DFT results

| Formula | Symmetry | Theory | V/N [Å3/atom] |
|---|---|---|---|
| SnPtS4 | P2/m | PBE+D3(BJ) | 20.0 |